First-principles data

1. bare monoclinic-phase HfO2 (001) substrate, surface O atom (bonded to 2 Hf, and to Al of the adsorbate; 0.1 Å above the adsorbate-free surface's top heavy atom; O-Hf 1.98 to 2.39 Å, O-adsorbate Al 1.79 Å) beside reacted AlEt3 (split into C4H10Al (on Hf and O) and C2H5 (on Hf)), areal coverage of 0.95 per square nanometer: HSE06 ΔSCF on r2SCAN+rVV10 geometries (remark: its lab check passed, but had no case like this; the surface is metastable, as it has a lower form; other products may be lower) core-level O 1s binding energy (from the vacuum level of the adsorbate-free surface, calibrated to one measured line) 535.52 eV, core-level O 1s binding-energy shift (relative to the substrate's own line) -0.53 eV
2. bare hexagonal La2O3(0001) surface, surface O atom (bonded to H and 3 La; 0.4 Å above the adsorbate-free surface's top heavy atom) beside reacted acetylacetone (enol) (split into C5H7O2 (on La) and H (on O)), areal coverage of 0.83 per square nanometer: r2SCAN ΔSCF on r2SCAN+rVV10 geometries (remark: its lab check passed, but had no case like this; other products may be lower; a little less sure, as it converged slowly) core-level O 1s binding energy (from the vacuum level of the adsorbate-free surface, calibrated to one measured line) 535.81 eV
3. α-cristobalite SiO2(101) surface carrying 4.9 Si-H per nm², O atom (in C2H5O2; bonded to C, and to Si of the surface) of reacted acetic acid (turned into C2H5O2 (with H from the slab, on Si)), areal coverage of 0.61 per square nanometer: r2SCAN ΔSCF on r2SCAN+rVV10 geometries (remark: its lab check passed, but had no case like this; other products may be lower) core-level O 1s binding energy (from the vacuum level of the adsorbate-free surface, calibrated to one measured line) 537.59 eV, core-level O 1s binding-energy shift (relative to the substrate's own line) -0.14 eV, initial-state part of the O 1s shift (relative to the substrate's own line) -0.11 eV, final-state (screening) part of the O 1s shift (relative to the substrate's own line) -0.03 eV
4. Ir(111), with a quarter layer of O in fcc hollows (2×2), surface O atom (bonded to Ir, and to C and Ir of the adsorbate; 0.8 Å above the adsorbate-free surface's top heavy atom) beside intact adsorbed (1,3-cyclohexadiene)(methylcyclopentadienyl)iridium, coverage 0.98 per nm²: PBEsol ΔSCF on r2SCAN+rVV10 geometries (remark: its lab check passed, but had no case like this; partly dissociated, with a bond stretched by over 18%; a bond of the surface opens) core-level O 1s binding energy (from the Fermi level, calibrated to one measured line) 530.91 eV
5. amorphous InGaZnO4 with 6.9 OH per nm², O atom (in C2H7O3Sn; bonded to C and Sn, and to Zn of the surface; accepting an H bond from O) of the adsorbed product of the step O-Sn(OMe)3* + H2O → O-Sn(OH)(OMe)2* + MeOH (earlier: Sn(OMe)4 monomer binds at O-H and loses OMe as MeOH), coverage 0.86 per nm²: PBEsol ΔSCF on r2SCAN+rVV10 geometries (remark: its lab check passed, but had no case like this; one small patch, and a learned potential made the glass; the surface is metastable, as it has a lower form; the product may have lower forms) core-level O 1s binding energy (from the vacuum level of the adsorbate-free surface, calibrated to one measured line) 536.65 eV, core-level O 1s binding-energy shift (relative to the substrate's own line) 2.01 eV
6. hydroxylated wurtzite ZnO(0001), with 5.6 bridging OH per nm², surface O atom (bonded to H and Zn, and to Zn of the adsorbate; donating an H bond to O; 0.6 Å above the adsorbate-free surface's top heavy atom) beside intact adsorbed ZnEt2, coverage 0.92 per nm²: PBEsol ΔSCF on r2SCAN+rVV10 geometries (remark: its lab check passed, but had no case like this; the slab has an unscreened polarization field; the slab's own field lowers the top's lines by roughly 0.2 eV against the substrate's; at best metastable, as a reacted form is lower; a bond of the surface opens) core-level O 1s binding energy (from the vacuum level of the adsorbate-free surface, calibrated to one measured line) 533.94 eV, core-level O 1s binding-energy shift (relative to the substrate's own line) 0.42 eV
7. NH2/NH-terminated β-Si3N4(10-10) with 4.5 NH2 nm⁻² and 4.5 NH nm⁻², O atom (in O2; bonded to O, and to Si of the surface; accepting an H bond from N) of reacted O3 (split into H2NO (with NH2 from the slab, with no bond to the surface) and O2 (on Si)), areal coverage of 0.76 per square nanometer: HSE06 ΔSCF on r2SCAN+rVV10 geometries (remark: its lab check passed, but had no case like this; other products may be lower; less sure, as electrons probably drifted into a level that the hole pulls down) core-level O 1s binding energy (from the vacuum level of the adsorbate-free surface, calibrated to one measured line) 536.82 eV
8. hydroxylated anatase TiO2 (001) facet with 4.7 singly coordinated OH groups per nm², surface O atom (bonded to Ti, and to Ti of the adsorbate; level with the adsorbate-free surface's top heavy atom; one of 2 alike) beside the adsorbed product of the step O-H* + O-TiBr3* → (O)2TiBr2* + HBr (earlier: TiBr4 binds at O-H and loses Br as HBr), areal coverage of 0.78 per square nanometer: r2SCAN ΔSCF on r2SCAN+rVV10 geometries (remark: its lab check passed, but had no case like this; the real surface's full reconstruction is left out; the product may have lower forms) core-level O 1s binding energy (from the vacuum level of the adsorbate-free surface, calibrated to one measured line) 536.02 eV, core-level O 1s binding-energy shift (relative to the substrate's own line) 0.37 eV, initial-state part of the O 1s shift (relative to the substrate's own line) 0.09 eV, final-state (screening) part of the O 1s shift (relative to the substrate's own line) 0.28 eV
9. TiN(001)/a-Ta2O5/TiN(001) stack with 5.2 extra O atoms per nm², added O atom (bonded to 2 Ti at 1.82 to 1.95 Å and 1 Ta at 2.18 Å; 1.8 Å into the amorphous Ta2O5 from the electrode's outer plane) at interstitial O (1.8 Å into the amorphous Ta2O5 from the electrode's outer plane) in a stack: r2SCAN ΔSCF (remark: atoms' shifts narrowly missed their lab check; one small model of the interface; includes a wider rearrangement of the stack; the oxide's binding energies are probably too high) core-level O 1s binding energy (from the Fermi level, calibrated to one measured line) 529.87 eV
10. clean GaN(10-10), O atom (bonded to H and C, and to Ga of the surface) of intact adsorbed MeOH, areal coverage of 1.01 per square nanometer: r2SCAN ΔSCF on r2SCAN+rVV10 geometries (remark: its lab check passed, but had no case like this; at best metastable, as a reacted form is lower) core-level O 1s binding energy (from the vacuum level of the adsorbate-free surface, calibrated to one measured line) 539.48 eV
11. (OH + H)/Si0.5Ge0.5(100) (Si–OH and Ge–H on each dimer, alternate sides of the row), O atom (bonded to 2 Si of the surface) of reacted N2O (split into N2 (with no bond to the surface) and O (on Si)), areal coverage of 0.82 per square nanometer: HSE06 ΔSCF on r2SCAN+rVV10 geometries (remark: one random arrangement of the alloy; other products may be lower) core-level O 1s binding energy (from the vacuum level of the adsorbate-free surface, calibrated to one measured line) 535.57 eV
12. metal-insulator-metal structure with Pt(111) electrodes and an amorphous Al2O3 dielectric, O atom (bonded to 3 Al at 1.78 to 1.84 Å; 4.8 Å into the amorphous Al2O3 from the electrode's outer plane) in a stack: PBEsol ΔSCF on r2SCAN geometries (remark: atoms' shifts narrowly missed their lab check; one small model of the interface; the oxide's binding energies are probably too high) core-level O 1s binding energy (from the Fermi level, calibrated to one measured line) 530.86 eV
13. bare monoclinic-phase ZrO2 (-111) substrate, surface O atom (bonded to 2 Zr, and to Mo of the adsorbate; 0.1 Å above the adsorbate-free surface's top heavy atom) beside intact adsorbed MoOCl4, areal coverage of 0.75 per square nanometer: r2SCAN ΔSCF on r2SCAN+rVV10 geometries (remark: its lab check passed, but had no case like this; partly dissociated, with a bond stretched by over 18%) core-level O 1s binding energy (from the vacuum level of the adsorbate-free surface, calibrated to one measured line) 536.01 eV, core-level O 1s binding-energy shift (relative to the substrate's own line) 0.86 eV, initial-state part of the O 1s shift (relative to the substrate's own line) 1.05 eV, final-state (screening) part of the O 1s shift (relative to the substrate's own line) -0.19 eV
14. hydroxylated bixbyite In2O3(111), with 3.4 bridging OH per nm², O atom (in CHO2; bonded to C, and to In of the surface; accepting an H bond from O; one of 2 alike) of reacted HCOOH (split into CHO2 (on In) and H (on O)), coverage 0.56 per nm²: HSE06 ΔSCF on r2SCAN+rVV10 geometries (remark: other products may be lower) core-level O 1s binding energy (from the vacuum level of the adsorbate-free surface, calibrated to one measured line) 536.52 eV, core-level O 1s binding-energy shift (relative to the substrate's own line) 2.69 eV
15. chlorinated α-Al2O3(0001), with 5.1 terminal Cl and 5.1 bridging OH per nm², surface O atom (bonded to 3 Al, and to Si of the adsorbate; 2.6 Å below the adsorbate-free surface's top heavy atom) beside the adsorbed product of the step O-H* + SiH2(NEt2)2 → O-SiH2(NEt2)* + HNEt2, coverage 0.73 per nm²: r2SCAN ΔSCF on r2SCAN+rVV10 geometries (remark: its lab check passed, but had no case like this; the product may have lower forms) core-level O 1s binding energy (from the vacuum level of the adsorbate-free surface, calibrated to one measured line) 538.88 eV, core-level O 1s binding-energy shift (relative to the substrate's own line) 0.76 eV, initial-state part of the O 1s shift (relative to the substrate's own line) 1.00 eV, final-state (screening) part of the O 1s shift (relative to the substrate's own line) -0.24 eV
16. bare Ge(100) p(2×2) surface with tilted dimers, O atom (bonded to C, and to Ge of the surface) of intact adsorbed acetone, areal coverage of 0.78 per square nanometer: HSE06 ΔSCF on r2SCAN+rVV10 geometries core-level O 1s binding energy (from the vacuum level of the adsorbate-free surface, calibrated to one measured line) 535.02 eV
17. Ti3AlC(001)/a-HfO2/Ti3AlC(001) MIM structure, O atom (bonded to 2 Hf at 1.91 to 1.99 Å with an angle of 122°; 2.2 Å from the defect's centre; 2.3 Å into the amorphous HfO2 from the electrode's outer plane) at a Ti vacancy (in the electrode's outer plane) in a stack: PBEsol ΔSCF on r2SCAN geometries (remark: atoms' shifts narrowly missed their lab check; one small model of the interface; the stack's own moments are left out; the oxide's binding energies are probably too high) core-level O 1s binding energy (from the Fermi level, calibrated to one measured line) 530.88 eV
18. pristine Pt(111), O atom (bonded to H, and to 2 Pt of the surface) of intact adsorbed OH, areal coverage of 0.94 per square nanometer: RPBE ΔSCF on r2SCAN+rVV10 geometries core-level O 1s binding energy (from the Fermi level, calibrated to one measured line) 530.49 eV
19. TaN(001)/a-Al2O3/TaN(001) MIM structure, mean line of the regular O atoms 3 to 5.5 Å from the metal in the amorphous Al2O3 in a stack: r2SCAN ΔSCF (remark: one small model of the interface; the stack has a lower, rebuilt form; the oxide's binding energies are probably too high) core-level O 1s binding energy (from the Fermi level, calibrated to one measured line) 532.70 eV
20. bare Rh(111), O atom (bonded to 3 Rh of the surface) of the adsorbed product of the step OMe* → O* + CH3* (earlier: OMe is adsorbed alone), coverage 1.01 per nm²: RPBE ΔSCF on r2SCAN+rVV10 geometries (remark: the product may have lower forms) core-level O 1s binding energy (from the Fermi level, calibrated to one measured line) 529.89 eV